Relaxed structures from a DFT study of these cases:
- an O vacancy with added H near the interface of monoclinic HfO2(001) on amorphous SiO2
- an O vacancy near the interface of monoclinic HfO2(001) on amorphous SiO2

They can include metastable forms and reference structures, such as a clean host or a free molecule. Learned potentials proposed many of the starting structures, and made any amorphous part.

A periodic cell (HHf50O177Si39, charge +3), relaxed in r2SCAN:
267
Lattice="11.4649 0 0 0.1224 11.5557 0 0 0 26.6217" pbc="T T T"
O 0.515 4.059 0.031
O 10.466 1.821 0.073
O 2.881 8.623 0.073
O 7.929 8.841 0.105
O 3.424 11.296 0.074
O 1.181 6.709 0.206
O 6.097 4.136 0.282
O 2.763 2.268 0.495
O 0.584 9.285 0.487
O 7.436 0.243 0.608
O 9.648 5.27 0.558
Hf 5.665 11.385 0.626
O 5.476 6.977 0.737
Hf 3.561 6.764 0.894
Hf 9.987 9.006 0.939
Hf 0.759 2.223 1.181
Hf 7.717 4.497 1.194
Hf 4.68 3.17 1.344
Hf 9.108 0.786 1.364
Hf 2.386 10.081 1.516
Hf 0.122 5.568 1.558
Hf 6.816 7.99 1.65
O 3.576 4.894 1.741
O 1.159 0.293 1.755
O 8.277 2.693 1.793
O 5.822 9.715 1.869
O 10.625 7.348 1.999
O 5.455 1.449 2.36
O 10.11 10.691 2.386
O 0.895 3.76 2.525
O 7.738 6.16 2.451
O 3.267 8.34 2.557
O 10.792 1.748 2.718
O 8.599 8.671 2.707
O 6.276 4.033 2.807
O 1.635 6.261 2.846
O 3.827 10.956 2.768
O 3.515 2.84 3.212
O 10.317 5.11 3.244
O 8.125 0.559 3.273
O 1.222 9.722 3.264
O 5.878 7.577 3.489
Hf 7.122 2.292 3.638
Hf 0.307 11.542 3.605
Hf 2.607 4.609 3.659
Hf 9.477 6.96 3.67
Hf 4.811 9.337 3.711
Hf 3.965 1.044 3.981
Hf 10.841 3.346 4.116
Hf 6.301 5.686 4.136
Hf 1.748 7.925 4.098
Hf 8.643 10.299 4.056
O 1.917 0.784 4.38
O 6.63 10.042 4.445
O 8.835 3.024 4.516
O 4.301 5.393 4.472
O 11.201 7.556 4.567
O 5.848 1.306 5.033
O 10.518 10.532 5.037
O 1.285 3.625 5.089
O 8.199 5.92 5.116
O 3.623 8.233 5.153
O 11.12 1.453 5.318
O 4.34 10.71 5.339
O 6.573 3.777 5.383
O 2.039 6.063 5.432
O 8.909 8.385 5.35
O 3.58 2.04 5.885
O 1.342 8.959 5.937
O 8.254 11.306 5.934
O 10.486 4.373 5.977
O 5.937 6.585 6.055
Hf 1.587 1.719 6.21
Hf 8.464 4.062 6.307
Hf 3.916 6.362 6.341
Hf 10.818 8.635 6.291
Hf 6.252 10.973 6.257
Hf 9.869 0.429 6.66
Hf 5.3 2.739 6.676
Hf 0.768 5.05 6.744
Hf 7.678 7.357 6.745
Hf 3.089 9.647 6.706
O 2.095 11.427 7.022
O 4.327 4.525 7.138
O 6.676 9.126 7.088
O 8.984 2.272 7.187
O 11.3 6.842 7.227
O 10.842 10.302 7.634
O 6.207 1.069 7.677
O 1.625 3.337 7.699
O 8.556 5.658 7.778
O 3.974 7.957 7.769
O 0.073 1.288 7.91
O 4.749 10.54 7.924
O 6.986 3.632 8
O 9.334 8.217 7.988
O 2.414 5.912 8.068
O 4.225 2.425 8.522
O 8.838 0.147 8.556
O 2 9.305 8.553
O 11.132 4.686 8.707
O 6.646 7.046 8.691
Hf 1.061 11.097 8.835
Hf 7.889 1.903 8.908
Hf 3.29 4.192 8.918
Hf 5.634 8.819 8.906
Hf 10.229 6.512 8.973
Hf 0.101 2.803 9.245
Hf 4.67 0.6 9.256
Hf 9.361 9.863 9.297
Hf 7.051 5.209 9.376
Hf 2.468 7.551 9.427
O 2.647 0.31 9.636
O 7.369 9.553 9.707
O 5.045 4.905 9.844
O 9.631 2.605 9.991
O 0.497 7.068 9.95
O 11.241 10.117 10.197
O 6.539 0.849 10.27
O 1.805 3.297 10.341
O 4.396 7.732 10.405
O 0.391 1.022 10.526
O 8.932 5.44 10.455
O 5.09 10.221 10.505
O 7.259 3.321 10.574
O 9.649 7.971 10.618
O 2.822 5.598 10.669
O 4.238 1.665 11.05
O 8.932 10.945 11.14
O 2.071 8.702 11.206
Hf 2.264 1.183 11.51
O 6.666 6.125 11.457
Hf 4.704 5.919 11.624
Hf 7.019 10.454 11.576
Hf 9.008 3.683 11.702
Hf 0.098 8.255 11.697
Hf 6.043 2.17 11.805
Hf 10.709 11.522 11.819
Hf 3.846 9.419 11.917
Hf 1.667 4.642 11.992
Hf 8.421 7.086 11.986
O 11.203 3.803 12.115
O 2.942 11.083 12.264
O 7.447 8.709 12.355
O 4.944 3.865 12.532
H 11.253 3.033 12.716
O 1.262 6.659 12.711
O 10.988 9.833 12.691
O 9.585 1.683 12.814
O 2.479 2.899 12.84
O 7.16 0.653 12.873
O 3.901 7.602 12.995
O 0.664 0.69 13.13
O 7.542 3.054 13.083
O 9.026 5.15 13.13
O 10.297 7.188 13.095
O 5.413 10.482 13.069
O 3.131 5.304 13.361
O 4.721 1.563 13.577
Si 3.94 3.071 13.582
Si 8.192 1.667 13.674
Si 2.61 6.832 13.653
Si 5.002 0.017 14.247
Si 9.735 6.117 14.23
O 1.546 9.827 14.27
Si 0.819 11.317 14.462
O 8.434 6.955 14.742
O 3.88 10.988 15.04
O 10.76 11.084 15.024
O 3.771 3.41 15.103
O 2.216 7.419 15.095
O 8.162 1.657 15.285
O 6.104 0.236 15.384
O 10.525 5.473 15.487
Si 1.553 8.831 15.574
O 1.526 0.442 15.691
O 8.924 9.293 15.889
O 11.463 8.712 15.996
Si 10.385 9.944 16.131
Si 8.396 7.782 16.15
Si 6.841 1.377 16.257
Si 2.898 11.141 16.309
O 5.951 2.734 16.394
Si 4.55 3.565 16.514
O 6.896 7.729 16.644
O 4.725 5.158 16.691
O 2.411 9.628 16.699
Si 10.496 5.864 17.136
O 9.34 6.997 17.207
O 3.483 0.352 17.516
O 0.474 6.477 17.48
O 3.528 2.987 17.605
O 10.477 10.617 17.567
O 7.171 0.803 17.718
O 4.614 7.707 17.679
O 6.344 9.928 17.824
Si 4.333 6.12 17.946
Si 6.094 8.348 17.905
O 10.216 4.703 18.252
Si 3.124 1.658 18.429
O 2.807 5.922 18.353
Si 7.06 11.079 18.724
O 1.555 1.585 18.766
Si 1.37 6.416 18.84
O 5.289 5.606 19.132
Si 10.144 10.695 19.149
O 6.648 7.837 19.342
O 8.525 10.69 19.308
O 1.443 7.854 19.536
O 10.731 0.471 19.7
O 4.058 1.664 19.72
Si 10.842 4.448 19.784
O 0.711 5.357 19.853
O 10.819 9.43 19.899
O 5.997 11.307 19.909
Si 0.479 1.497 19.988
O 11.233 2.928 20.069
Si 6.246 6.464 20.104
O 7.534 5.572 20.404
Si 0.809 8.989 20.477
O 1.873 10.221 20.482
Si 4.902 0.74 20.737
O 9.877 4.865 21.008
O 1.302 1.066 21.333
O 5.959 1.672 21.51
O 5.426 6.77 21.469
Si 8.414 5.027 21.641
O 3.892 11.538 21.645
Si 2.28 11.266 21.671
O 5.251 4.14 21.936
O 0.624 8.489 22.011
O 7.793 3.604 22.174
Si 6.3 2.98 22.369
Si 5.029 5.629 22.542
O 8.364 6.155 22.825
O 3.534 5.75 23.07
O 1.771 10.589 23.077
Si 0.784 9.307 23.398
O 5.995 5.749 23.84
O 6.058 2.472 23.901
O 10.805 9.776 23.94
Si 7.366 6.539 24.057
O 10.112 0.665 24.297
O 1.666 4.695 24.348
O 7.07 8.101 24.293
O 11.222 2.957 24.384
Si 3.192 5.138 24.533
O 8.286 10.348 24.463
O 3.519 1.389 24.563
O 1.339 8.341 24.574
O 10.644 5.455 24.757
Si 9.811 10.724 24.767
Si 4.791 2.4 24.875
O 4.09 3.844 24.944
Si 0.296 4.334 25.039
Si 11.068 1.584 25.169
Si 7.265 9.381 25.273
O 8.073 5.974 25.425
O 1.103 1.053 25.662
O 3.456 6.202 25.67
O 5.936 10.182 25.688
Si 9.65 6.173 25.797
Si 2.739 1.064 25.947
O 10.11 7.685 26.006
Si 1.382 8.185 26.17
O 5.194 1.794 26.353
O 9.963 10.745 26.396

A periodic cell (HHf50O177Si39, charge +3), relaxed in r2SCAN:
267
Lattice="11.4649 0 0 0.1224 11.5557 0 0 0 26.6217" pbc="T T T"
O 0.536 4.079 0.024
O 10.466 1.857 0.079
O 2.883 8.634 0.075
O 7.933 8.853 0.107
O 3.418 11.305 0.07
O 1.19 6.72 0.202
O 6.09 4.142 0.267
O 2.758 2.278 0.485
O 0.582 9.3 0.487
O 7.43 0.264 0.601
O 9.656 5.277 0.56
Hf 5.663 11.396 0.62
O 5.485 6.985 0.727
Hf 3.569 6.771 0.875
Hf 9.988 9.018 0.946
Hf 0.76 2.235 1.182
Hf 7.709 4.509 1.181
Hf 4.676 3.18 1.334
Hf 9.106 0.797 1.362
Hf 2.387 10.092 1.519
Hf 0.126 5.579 1.555
O 3.571 4.905 1.73
Hf 6.816 8.003 1.652
O 1.161 0.307 1.759
O 8.27 2.707 1.781
O 5.818 9.727 1.865
O 10.627 7.361 1.996
O 5.448 1.46 2.347
O 7.738 6.168 2.448
O 10.109 10.7 2.393
O 0.893 3.77 2.522
O 3.267 8.348 2.555
O 10.79 1.755 2.719
O 8.6 8.678 2.705
O 6.268 4.046 2.79
O 1.631 6.271 2.842
O 3.823 10.966 2.769
O 3.51 2.851 3.206
O 10.32 5.123 3.24
O 8.116 0.567 3.262
O 1.223 9.734 3.264
O 5.874 7.585 3.481
Hf 7.114 2.302 3.623
Hf 0.309 11.553 3.61
Hf 2.604 4.622 3.654
Hf 9.479 6.969 3.669
Hf 4.807 9.346 3.708
Hf 3.954 1.055 3.982
Hf 10.837 3.355 4.11
Hf 6.303 5.695 4.128
Hf 1.748 7.933 4.096
Hf 8.645 10.311 4.054
O 1.911 0.793 4.39
O 6.63 10.039 4.442
O 8.831 3.037 4.494
O 4.302 5.406 4.458
O 11.201 7.571 4.561
O 5.841 1.313 5.019
O 10.521 10.54 5.042
O 1.283 3.633 5.088
O 8.2 5.927 5.117
O 3.622 8.244 5.152
O 11.118 1.464 5.326
O 8.908 8.389 5.35
O 4.341 10.718 5.338
O 6.57 3.783 5.356
O 2.038 6.072 5.417
O 3.57 2.049 5.885
O 1.342 8.966 5.938
O 8.256 11.313 5.916
O 10.477 4.381 5.956
O 5.939 6.6 6.049
Hf 1.574 1.733 6.229
Hf 6.256 10.97 6.249
Hf 8.46 4.061 6.289
Hf 3.913 6.373 6.327
Hf 10.817 8.645 6.288
Hf 9.873 0.433 6.666
Hf 5.299 2.744 6.652
Hf 0.763 5.046 6.73
Hf 7.68 7.357 6.748
Hf 3.084 9.663 6.709
O 2.088 11.443 7.029
O 8.949 2.256 7.144
O 4.34 4.534 7.113
O 6.694 9.132 7.103
O 11.29 6.844 7.21
O 6.198 1.066 7.65
O 10.848 10.306 7.642
O 1.634 3.354 7.708
O 8.558 5.65 7.793
O 3.979 7.964 7.763
O 4.757 10.536 7.922
O 0.064 1.318 7.952
O 6.972 3.645 7.966
O 2.422 5.923 8.039
O 9.335 8.217 7.985
O 8.791 0.111 8.522
O 4.256 2.433 8.515
O 11.113 4.681 8.634
O 2.006 9.322 8.554
O 6.651 7.035 8.705
Hf 1.05 11.124 8.845
Hf 7.849 1.879 8.853
Hf 3.316 4.199 8.893
Hf 10.224 6.501 8.947
Hf 5.638 8.813 8.906
Hf 4.658 0.601 9.25
Hf 0.148 2.868 9.328
Hf 9.365 9.865 9.297
Hf 7.055 5.184 9.382
Hf 2.475 7.554 9.393
O 2.655 0.303 9.636
O 7.379 9.5 9.756
O 9.611 2.489 9.906
O 5.057 4.901 9.858
O 0.491 7.077 9.895
O 6.538 0.835 10.248
O 11.246 10.105 10.203
O 1.982 3.207 10.299
O 4.386 7.726 10.396
O 7.297 3.297 10.504
O 8.906 5.42 10.528
O 5.095 10.21 10.5
O 0.402 0.997 10.566
O 2.788 5.598 10.641
O 9.638 7.965 10.598
O 4.266 1.628 11.062
O 8.941 10.956 11.134
O 2.06 8.673 11.198
O 11.237 3.95 11.386
Hf 2.275 1.159 11.52
Hf 9.215 3.587 11.541
O 6.641 6.178 11.527
Hf 4.659 5.908 11.631
Hf 7.007 10.517 11.556
Hf 0.128 8.173 11.662
Hf 6.067 2.226 11.764
Hf 1.604 4.552 11.89
Hf 8.35 7.211 11.945
Hf 3.851 9.395 11.91
Hf 10.736 11.441 11.853
O 2.943 11.043 12.255
O 4.939 3.863 12.511
O 7.495 8.821 12.456
O 1.201 6.641 12.741
O 10.927 9.679 12.686
O 7.141 0.722 12.834
O 9.62 1.624 12.782
O 2.45 2.865 12.843
O 7.649 3.131 12.991
O 10.117 6.817 13.001
O 3.867 7.577 12.981
O 5.408 10.496 13.057
O 0.679 0.573 13.154
O 3.114 5.274 13.304
O 4.718 1.579 13.578
Si 8.214 1.712 13.603
Si 3.92 3.077 13.56
O 9.833 4.396 13.647
Si 2.585 6.778 13.637
Si 4.999 0.036 14.231
H 9.946 3.687 14.295
Si 9.886 5.904 14.346
O 1.577 9.748 14.278
Si 0.827 11.223 14.488
O 8.443 6.524 14.798
O 3.882 11.026 15.049
O 10.753 10.958 14.994
O 3.795 3.443 15.08
O 2.252 7.335 15.11
O 8.176 1.702 15.221
O 6.14 0.224 15.341
Si 1.605 8.753 15.583
O 8.982 9.013 15.629
O 1.485 0.345 15.748
O 10.758 5.588 15.667
O 11.514 8.61 15.99
Si 10.359 9.769 16.039
Si 8.389 7.573 16.087
Si 6.877 1.362 16.217
Si 2.907 11.095 16.33
O 5.974 2.708 16.379
Si 4.577 3.549 16.49
O 6.883 7.655 16.559
O 4.762 5.136 16.705
O 2.471 9.557 16.696
Si 10.561 5.933 17.298
O 9.298 6.947 17.272
O 10.283 10.422 17.485
O 3.47 0.305 17.551
O 3.549 2.95 17.56
O 7.238 0.753 17.662
O 0.468 6.62 17.739
O 4.659 7.67 17.711
O 6.442 9.863 17.802
Si 6.158 8.286 17.872
Si 4.371 6.081 17.971
O 10.28 4.717 18.345
Si 3.139 1.65 18.419
O 2.844 5.878 18.38
O 1.569 1.633 18.749
Si 7.107 11.051 18.7
Si 1.454 6.363 19.004
O 5.337 5.553 19.144
Si 10.153 10.592 19.087
O 6.752 7.752 19.285
O 8.547 10.674 19.359
O 10.811 0.366 19.547
O 4.074 1.68 19.709
O 1.595 7.746 19.784
O 10.895 9.338 19.804
O 5.999 11.311 19.839
Si 0.482 1.444 19.944
Si 10.893 4.391 19.864
O 0.82 5.215 19.941
O 11.159 2.833 20.085
Si 6.321 6.411 20.09
O 7.604 5.514 20.405
Si 0.845 8.957 20.52
O 1.902 10.191 20.496
Si 4.927 0.74 20.704
O 9.946 4.843 21.091
O 1.295 1.028 21.298
O 5.995 1.66 21.48
O 5.504 6.751 21.451
O 3.916 11.542 21.618
Si 8.458 4.998 21.675
Si 2.306 11.257 21.665
O 5.289 4.131 21.927
O 0.553 8.548 22.058
O 7.825 3.577 22.203
Si 6.324 2.959 22.363
Si 5.066 5.623 22.527
O 8.376 6.145 22.837
O 3.564 5.757 23.037
O 1.805 10.605 23.086
Si 0.788 9.354 23.434
O 6.006 5.749 23.843
O 6.048 2.442 23.884
O 10.833 9.845 24.002
Si 7.375 6.54 24.064
O 10.072 0.716 24.319
O 1.673 4.736 24.325
O 7.085 8.105 24.293
O 11.245 2.979 24.378
Si 3.207 5.156 24.505
O 8.289 10.358 24.47
O 3.504 1.393 24.553
O 1.347 8.361 24.581
O 10.65 5.471 24.758
Si 9.798 10.77 24.796
Si 4.78 2.399 24.859
O 4.09 3.849 24.908
Si 0.315 4.36 25.034
Si 11.063 1.617 25.174
Si 7.268 9.387 25.275
O 8.078 5.979 25.436
O 3.474 6.213 25.648
O 1.091 1.056 25.659
O 5.936 10.184 25.685
Si 9.657 6.184 25.802
Si 2.729 1.07 25.942
O 10.112 7.698 26.008
Si 1.383 8.2 26.176
O 5.183 1.801 26.34
O 9.95 10.783 26.423

A periodic cell (HHf50O177Si39, charge +3), relaxed in r2SCAN:
267
Lattice="11.4649 0 0 0.1224 11.5557 0 0 0 26.6217" pbc="T T T"
O 10.451 1.832 0.031
O 2.87 8.632 0.013
O 7.923 8.877 0.093
O 3.414 11.302 0.059
O 6.037 4.158 0.243
O 1.2 6.701 0.199
O 0.572 9.276 0.447
O 2.732 2.278 0.45
O 7.43 0.277 0.552
O 9.634 5.263 0.554
Hf 5.659 11.415 0.583
O 5.493 7.013 0.661
Hf 3.579 6.777 0.799
Hf 9.971 9.023 0.912
Hf 0.735 2.241 1.149
Hf 7.665 4.53 1.148
Hf 9.086 0.82 1.332
Hf 4.635 3.188 1.31
Hf 0.101 5.58 1.534
Hf 2.364 10.086 1.48
Hf 6.799 8.024 1.632
O 1.14 0.312 1.726
O 8.24 2.727 1.749
O 3.546 4.935 1.706
O 5.797 9.754 1.839
O 10.602 7.365 1.97
O 5.418 1.471 2.321
O 10.077 10.717 2.345
O 7.709 6.185 2.419
O 0.864 3.775 2.494
O 3.237 8.354 2.51
O 10.763 1.767 2.691
O 8.578 8.692 2.698
O 6.239 4.062 2.769
O 3.778 10.973 2.762
O 1.577 6.272 2.851
O 8.083 0.585 3.228
O 3.47 2.866 3.169
O 10.297 5.142 3.23
O 1.186 9.744 3.218
O 5.829 7.597 3.438
Hf 0.167 0.01 3.577
Hf 7.087 2.324 3.601
Hf 2.577 4.644 3.633
Hf 9.463 6.988 3.653
Hf 4.78 9.368 3.682
Hf 3.921 1.075 3.957
Hf 8.617 10.337 4.03
Hf 10.806 3.373 4.088
Hf 6.277 5.717 4.103
Hf 1.719 7.953 4.063
O 1.876 0.817 4.373
O 6.603 10.047 4.434
O 8.798 3.058 4.474
O 4.273 5.415 4.452
O 11.171 7.609 4.542
O 5.807 1.346 4.997
O 10.486 10.582 5.006
O 1.251 3.672 5.066
O 8.168 5.959 5.085
O 3.59 8.278 5.119
O 11.089 1.504 5.311
O 6.537 3.818 5.347
O 4.321 10.756 5.318
O 2.011 6.111 5.413
O 8.893 8.423 5.366
O 3.533 2.102 5.848
O 10.446 4.399 5.942
O 1.31 9.023 5.886
O 8.223 11.364 5.883
O 5.912 6.654 6.011
Hf 1.539 1.788 6.208
Hf 6.229 11.01 6.233
Hf 8.428 4.098 6.274
Hf 3.889 6.396 6.308
Hf 10.8 8.677 6.282
Hf 9.836 0.481 6.636
Hf 5.253 2.784 6.64
Hf 0.717 5.096 6.715
Hf 7.651 7.388 6.734
Hf 3.054 9.705 6.669
O 2.075 11.505 7.014
O 8.909 2.297 7.138
O 4.313 4.575 7.126
O 6.699 9.192 7.117
O 11.222 6.873 7.178
O 6.152 1.109 7.639
O 10.803 10.357 7.614
O 1.582 3.399 7.701
O 3.957 8.014 7.728
O 8.51 5.695 7.751
O 0.025 1.361 7.947
O 4.726 10.575 7.916
O 6.925 3.677 7.961
O 2.398 5.96 8.023
O 9.304 8.25 8.061
O 8.73 0.152 8.496
O 4.186 2.462 8.496
O 1.953 9.366 8.462
O 11.084 4.743 8.641
O 6.577 7.066 8.653
Hf 1.042 11.179 8.806
Hf 7.809 1.939 8.861
Hf 3.238 4.227 8.903
Hf 5.622 8.86 8.894
Hf 10.191 6.546 8.983
Hf 4.642 0.647 9.246
Hf 0.07 2.918 9.336
Hf 6.965 5.23 9.341
Hf 2.48 7.614 9.325
Hf 9.31 9.95 9.276
O 2.632 0.317 9.655
O 0.489 7.232 9.781
O 7.38 9.484 9.789
O 9.54 2.556 9.902
O 4.961 4.941 9.868
O 11.202 10.17 10.169
O 6.511 0.889 10.252
O 1.885 3.269 10.332
O 8.792 5.476 10.419
O 4.366 7.757 10.368
O 7.219 3.367 10.517
O 5.121 10.257 10.495
O 0.367 1.046 10.56
O 2.671 5.66 10.67
O 9.705 7.832 10.827
O 4.23 1.714 11.046
O 2.111 8.908 11.027
O 8.924 10.998 11.126
O 11.12 4.015 11.392
Hf 2.244 1.227 11.513
O 6.556 6.22 11.502
Hf 0.191 8.474 11.479
Hf 9.103 3.707 11.562
Hf 4.541 5.962 11.621
Hf 7.041 10.462 11.606
Hf 6.032 2.257 11.776
Hf 10.572 0.024 11.869
Hf 3.847 9.5 11.883
Hf 1.463 4.62 11.967
Hf 8.299 7.019 12.05
O 2.983 11.156 12.313
O 7.536 8.741 12.477
O 4.87 3.938 12.559
O 1.083 7 12.655
O 10.925 9.823 12.689
O 7.15 0.76 12.831
O 9.601 1.716 12.786
O 2.41 2.926 12.847
O 3.773 7.697 12.944
O 7.612 3.18 13.022
O 9.226 5.321 13.093
O 5.436 10.514 13.053
O 0.674 0.657 13.156
O 2.929 5.428 13.299
O 4.73 1.62 13.568
Si 8.2 1.77 13.621
Si 3.88 3.087 13.57
Si 2.446 6.957 13.583
O 0.097 5.045 14.065
Si 5.026 0.07 14.209
O 1.56 9.827 14.305
Si 10.01 5.534 14.523
Si 0.849 11.319 14.501
H 0.593 4.768 14.85
O 9.377 7.04 14.79
O 3.903 11.104 15.031
O 3.686 3.421 15.096
O 2.173 7.416 15.104
O 10.801 11.073 15.073
O 8.157 1.747 15.233
O 6.171 0.216 15.312
Si 1.64 8.859 15.629
O 1.539 0.429 15.751
O 9.976 4.819 15.987
O 9.102 9.28 16.123
Si 6.86 1.373 16.2
Si 8.801 7.702 16.221
O 0.147 8.792 16.23
Si 10.524 10.02 16.282
Si 2.96 11.175 16.329
O 5.892 2.675 16.357
Si 4.511 3.529 16.492
O 7.22 7.565 16.477
O 4.737 5.112 16.655
O 2.596 9.625 16.687
Si 10.378 5.529 17.442
O 9.517 6.905 17.434
O 0.478 5.974 17.465
O 4.872 7.619 17.535
O 3.498 0.379 17.563
O 7.223 0.759 17.633
O 3.509 2.997 17.627
O 6.593 9.782 17.743
O 10.606 10.813 17.656
Si 6.38 8.188 17.751
Si 4.433 6.095 17.912
O 2.898 6.038 18.358
Si 3.132 1.677 18.483
Si 7.137 11.03 18.637
O 10.137 4.55 18.698
Si 1.382 6.289 18.807
O 1.567 1.63 18.861
O 5.386 5.525 19.082
O 6.882 7.649 19.205
Si 10.196 10.796 19.224
O 8.579 10.762 19.327
O 1.229 7.791 19.356
O 4.085 1.666 19.763
O 6.001 11.268 19.75
O 10.756 0.549 19.855
O 10.823 9.496 19.942
O 0.839 5.301 19.966
Si 6.395 6.346 20.044
Si 10.964 4.402 20.129
Si 0.575 1.479 20.152
O 7.666 5.448 20.427
Si 0.797 8.919 20.422
O 1.954 10.071 20.44
O 11.422 2.916 20.476
Si 4.973 0.674 20.681
O 10.017 4.871 21.343
O 1.449 0.912 21.396
O 5.545 6.692 21.391
O 6.046 1.59 21.466
Si 2.408 11.09 21.644
O 4.014 11.384 21.576
Si 8.468 4.982 21.756
O 5.308 4.081 21.888
O 0.631 8.39 21.953
O 7.834 3.547 22.246
Si 6.335 2.908 22.346
Si 5.065 5.579 22.47
O 8.318 6.149 22.886
O 3.548 5.711 22.954
O 1.904 10.402 23.041
Si 0.81 9.21 23.344
O 5.95 5.722 23.827
O 6.023 2.408 23.864
O 10.86 9.789 23.865
Si 7.303 6.523 24.1
O 10.106 0.66 24.252
O 11.251 2.949 24.346
O 1.626 4.772 24.285
O 7.011 8.084 24.323
Si 3.178 5.146 24.435
O 8.32 10.29 24.402
O 3.487 1.359 24.528
O 1.292 8.236 24.542
O 10.583 5.427 24.737
Si 9.839 10.702 24.708
Si 4.747 2.385 24.826
O 4.036 3.824 24.843
Si 0.283 4.345 25
Si 11.06 1.578 25.13
Si 7.266 9.393 25.249
O 8.017 5.957 25.472
O 1.081 1.022 25.63
O 3.474 6.201 25.579
O 5.949 10.223 25.642
Si 9.616 6.16 25.792
Si 2.712 1.056 25.92
O 10.079 7.672 25.984
Si 1.368 8.169 26.141
O 5.154 1.812 26.316
O 9.976 10.733 26.337
O 0.511 4.072 26.612
